Calculated properties

compound, symmetry, theory, V/N [Å³/atom]
TaW4, R-3m, DFT (r2SCAN), 16.2